Crystal  System  Method  Remark  l = 0 component of the spin population in the atom's PAW augmentation sphere [electrons]  α minus β p-electron population in the atom's PAW sphere [electrons]  Local d spin magnetization in the PAW sphere [electrons]
a-InGaZnO4 at a low density of 5.24 g/cm³  Ga atom (neighbours O at 1.81, 1.87 and 1.89 Å; nearest metal Zn at 3.01 Å; 1.7 Å from the defect) with the most spin in its sphere at an O vacancy (charge +1; the missing O was bonded to 2 Ga and 1 Zn; nearest metals Ga at 1.7 Å, Ga at 1.8 Å, Zn at 3.3 Å, Ga at 3.9 Å and In at 3.9 Å)  r2SCAN meta-GGA  a learned potential made the glass; this form is never the stable one in HSE06  0.096  0.102  0.004